DFT results

orthorhombic Sb₂S₃, substitutional Ge on the S site (2-fold site), on 1 of 24 sublattice sites | PET-OMat-S (machine-learned potential) (remark: doubtful: it includes the strain energy of another functional's geometry) | ΔE_sub 1.36 eV
ScHfSb (P4/nmm), W substituting for Sc, 1 in 8 | DFT-HSE06 | ΔE_sub 3.35 eV
Zn₂SiO₄ phase II, substitutional H on the O site, on 1 of 16 sublattice sites | DFT-PBEsol | ΔE_sub 5.59 eV
As1 Ga1 S2 Y4 (P2/m, monoclinic), substitutional P on the S site (site 2 of 2), on 1 of 8 sublattice sites | MACE-MPA-0 (machine-learned potential) | ΔE_sub 0.76 eV
Mg1 Pt7 (Fm3̄m, cubic), substitutional Ag on the Pt site (next to 12 Pt), on 1 of 28 sublattice sites | DFT-r2SCAN | ΔE_sub 0.52 eV
BC8 Si, substitutional Rh, on 1 of 64 sublattice sites | SCAN+rVV10 (remark: doubtful: it includes the strain energy of another functional's geometry) | ΔE_sub -0.36 eV
Sc4As3Te (P63/mmc), Pb substituting for As (site 1 of 2), 1 in 18 | MACE-MPA-0 (machine-learned potential) | ΔE_sub 2.77 eV
MoIr2 (Pnma), Pt substituting for Ir (site 2 of 2), 1 in 16 | DFT-r2SCAN | ΔE_sub 0.19 eV
Pt1 S5 Se3 Sn3 (Pm, monoclinic), substitutional N on the S site (site 1 of 5), on 1 of 10 sublattice sites | DFT (LDA) (remark: doubtful: it includes the strain energy of another functional's geometry) | ΔE_sub 2.57 eV
Pt3In2 (P63/mmc), Ni substituting for Pt, 1 in 24 | DFT (LDA) (remark: doubtful: it includes the strain energy of another functional's geometry) | ΔE_sub 0.55 eV
MnPt4PdAs (P4/mmm), Re substituting for Mn, 1 in 4 | DFT-r2SCAN | ΔE_sub 2.45 eV
Hf1 Mo1 N2 (P312, trigonal), substitutional Bi on the Mo site (site 3 of 3), on 1 of 9 sublattice sites | DFT-HSE06 | ΔE_sub 5.47 eV